Q: What does r²SCAN give for Al substituting for Si in WSi<sub>2</sub> (I4/mmm, no. 139) (remark: not checked against measurements)?
A: The formation energy relative to the most stable Al site in the extreme W-rich limit, where a native defect has zero formation energy is 0.00 eV, the formation energy relative to the most stable Al site in the extreme Si-rich limit, where a native defect has zero formation energy is 0.84 eV and the defect formation energy relative to the lowest-energy Al site, with chemical potentials halfway between their extremes is 0.00 eV.

Q: What does r²SCAN give for Al on Si's site in TiSi (Pnma) (remark: not checked against measurements)?
A: The formation energy relative to the most stable Al site in the extreme Ti-rich limit, where a native defect has zero formation energy is 0.00 eV, the formation energy relative to the most stable Al site in the extreme Si-rich limit, where a native defect has zero formation energy is 2.27 eV and the defect formation energy relative to the lowest-energy Al site, with chemical potentials halfway between their extremes is 0.00 eV.

Task: estimate the r²SCAN result for Al substituting for Rh in RhSi (Pnma, no. 62) (remark: not checked against measurements).
Answer: formation energy relative to the most stable Al site in the extreme Rh-rich limit, where a native defect has zero formation energy 4.89 eV, formation energy relative to the most stable Al site in the extreme Si-rich limit, where a native defect has zero formation energy 0.00 eV and defect formation energy relative to the lowest-energy Al site, with chemical potentials halfway between their extremes 1.79 eV

Task: estimate the GGA-PBEsol result for Al substituting for Si in VSi<sub>2</sub> (P6<sub>2</sub>22, no. 180) (remark: not checked against measurements).
Answer: formation energy relative to the most stable Al site in the extreme V-rich limit, where a native defect has zero formation energy 0.00 eV, formation energy relative to the most stable Al site in the extreme Si-rich limit, where a native defect has zero formation energy 1.63 eV and defect formation energy relative to the lowest-energy Al site, with chemical potentials halfway between their extremes 0.00 eV

Q: What does r²SCAN give for Al substituting for Ni in Ni<sub>2</sub>Si (Pnma, no. 62) (Ni (4c), 1NN: Si, 2.32 Å) (remark: not checked against measurements)?
A: The formation energy relative to the most stable Al site in the extreme Ni-rich limit, where a native defect has zero formation energy is 2.46 eV, the formation energy relative to the most stable Al site in the extreme Si-rich limit, where a native defect has zero formation energy is 0.00 eV and the defect formation energy relative to the lowest-energy Al site, with chemical potentials halfway between their extremes is 0.78 eV.

Q: What does RPBE give for Al substituting for Si in CoSi<sub>2</sub> (Fm-3m, no. 225) (remark: not checked against measurements)?
A: The formation energy relative to the most stable Al site in the extreme Co-rich limit, where a native defect has zero formation energy is 0.00 eV, the formation energy relative to the most stable Al site in the extreme Si-rich limit, where a native defect has zero formation energy is 0.00 eV and the defect formation energy relative to the lowest-energy Al site, with chemical potentials halfway between their extremes is 0.00 eV.

Q: What does RPBE give for Al substituting for Si in NbSi<sub>2</sub> (P6<sub>2</sub>22, no. 180) (remark: not checked against measurements)?
A: The formation energy relative to the most stable Al site in the extreme Nb-rich limit, where a native defect has zero formation energy is 0.00 eV, the formation energy relative to the most stable Al site in the extreme Si-rich limit, where a native defect has zero formation energy is 1.51 eV and the defect formation energy relative to the lowest-energy Al site, with chemical potentials halfway between their extremes is 0.00 eV.

Q: What does GGA-PBEsol give for interstitial Al in NiSi2 (Fm-3m) (remark: not checked against measurements; the real crystal may never be dilute in its defects)?
A: The formation energy relative to the most stable Al site in the extreme Ni-rich limit, where a native defect has zero formation energy is 4.16 eV, the formation energy relative to the most stable Al site in the extreme Si-rich limit, where a native defect has zero formation energy is 3.45 eV and the defect formation energy relative to the lowest-energy Al site, with chemical potentials halfway between their extremes is 3.81 eV.